Calculated properties

optB88-vdW//r2SCAN+rVV10 predicts that H2O adsorbed on a full inhibitor layer of pyridine (bound by pyridine → C5H4N* + ½ H2; 4.7 per nm²) on bare W(110) surface (in-plane cell area 1.48 nm²) (remark: r2SCAN+rVV10 missed its lab check on layers' densities and losses) has a molecular adsorption energy, E(surface + molecule) − E(surface) − E(molecule) of -0.21 eV.
RPBE//r2SCAN+rVV10 gives MoO2Br2 adsorbed on clean C54-TiSi2(001) surface (in-plane cell area 1.57 nm²) (remark: not checked against measurements; includes a rearrangement of the surface; the slab has a lower form) a molecular adsorption energy, E(surface + molecule) − E(surface) − E(molecule) of -3.72 eV.